Simulation summary

intermetallic Re8OsPt (P2_1/m) by a learned potential, on a structure that the potential relaxed and DFT didn't => volume by a learned potential, on a structure that it relaxed and DFT didn't 14.52 Å³ per atom, formation energy by a learned potential, on a structure that it relaxed and DFT didn't -0.107 eV per atom, energy above rivals by a learned potential, on a structure that it relaxed and DFT didn't 10 meV per atom
Ca2Sc4SiS5 (C2/m) by a learned potential, on a structure that the potential relaxed and DFT didn't => volume by a learned potential, on a structure that it relaxed and DFT didn't 19.54 Å³ per atom, formation energy by a learned potential, on a structure that it relaxed and DFT didn't -1.904 eV per atom, energy above rivals by a learned potential, on a structure that it relaxed and DFT didn't 104 meV per atom